Calculated properties

c-BN, N-site Cl, q = +1, 1 unpaired spin
functional: GGA-PBEsol
remark: rough, as it relaxed to another structure than r2SCAN's; that move may be an artifact of one k-point
shortest Cl–B interatomic distance: 1.85 Å
Cl–B distance (2nd to 4th nearest B atoms): 1.89 Å